First-principles data

According to HSE06 (partly with r²SCAN force constants) + T-matrix and Boltzmann transport, a substitutional iridium impurity at the carbon site in 4H-carborundum in P6₃mc, #186 (4H polytype, quasi-cubic (k) C site, charge +1, no free-carrier scattering, 1e20 defects/cm³) (remark: the same calculation in r2SCAN missed its lab check on dopants that give free carriers; the defect's scattering is probably a little low; from a small supercell, whose images affect the defect strongly) has a mean defect scattering rate of 2 THz phonons of 300 ns⁻¹, a mean defect scattering rate of 3 THz phonons of 510 ns⁻¹, a mean defect scattering rate of 4 THz phonons of 38 ns⁻¹, a mean defect scattering rate of 6 THz phonons of 36 ns⁻¹, a mean defect scattering rate of 8 THz phonons of 99 ns⁻¹ and a mean defect scattering rate of 12 THz phonons of 120 ns⁻¹.